Compound	Space group	Case	Functional	Median phonon MFP for thermal transport [nm]	Median group velocity of heat-carrying phonons [km s⁻¹]	Median relaxation time of heat-carrying phonons [ps]
ZrGeSeS3	No. 36	at T = 300 K	r2SCAN+rVV10	49	2.3	20
strontium magnesium bismuth antimonide Sr2MgBiSb	No. 36	at T = 600 K	r2SCAN+rVV10	14	1.6	7.4
lithium rhodium sulfide LiRhS4	No. 14	at T = 300 K	r2SCAN	59	3.2	17
Na2CaVO(PO4)2	Pnma	at 600 K	r2SCAN+U	6.2	3.6	1.6
intermetallic Pd2In	No. 62	at T = 300 K	r2SCAN	6.4	1.7	3.2
alpha-ZnP2O6	-	at T = 300 K	r2SCAN	8.0	3.2	2.6
Sr6CaHfB6O18	No. 148	at T = 300 K	r2SCAN	12	2.7	3.9
WSe2	P63mc	at 600 K	r2SCAN+rVV10	73	2.6	24
Fe2O5Te	No. 14	at T = 600 K	r2SCAN+U	26	2.8	7.6
Ba3Mn2HfO9	P63/mmc	at 300 K	r2SCAN+U	75	3.1	16
platinum selenide PtSe2	No. 166	at T = 600 K	r2SCAN+rVV10	51	2.4	16
zirconium tungsten oxide ZrWO4	No. 141	at T = 300 K	r2SCAN+U	30	4.2	8.1
C40 TiSi2	No. 180	at T = 300 K	r2SCAN	41	4.2	10
lanthanum scandium oxide La3ScO6	No. 148	at T = 300 K	r2SCAN	68	2.6	21
ZnMnTi2O6	R3	at 300 K	r2SCAN+U	34	3.8	6.9
Fe2Ag2Sr3O5Se2	No. 139	at T = 300 K	r2SCAN	1.5	2.5	0.66
gold indium sulfide AuInS2	No. 194	at T = 300 K	r2SCAN	67	2.1	33
Li2NaAsO4	No. 31	at T = 300 K	r2SCAN	30	3.3	9.4
Sr3Li4Ge2N6	No. 12	at T = 600 K	r2SCAN	4.2	2.7	1.5
copper zinc manganese telluride Cu2ZnMnTe4	No. 121	at T = 300 K	r2SCAN+rVV10	64	1.5	42
yttrium magnesium vanadium sulfide Y3Mg2VS8	No. 166	at T = 600 K	r2SCAN	46	2.9	13
dysprosium vanadium oxide DyVO4	No. 88	at T = 300 K	r2SCAN	35	3.0	9.4
AuSbTe	C2/c	at 600 K	r2SCAN+rVV10	18	1.4	12
strontium magnesium vanadium oxide SrMg2V2O8	No. 110	at T = 600 K	r2SCAN	4.5	2.4	2.0